{"formula": "aluminum nitride", "case": "aluminum-site cobalt (Co_Al), charge -2, spin 1, about C1 symmetry, nucleus: N with 3 Al at 1.81 to 1.82 Å and 1 Co at 2.11 Å, 2.11 Å from the atom with the most spin", "xc": "r2SCAN on HSE06 geometries", "remark": "the sign means little, as η is near 1", "e²Qq/h (¹⁴N) [MHz]": -0.42}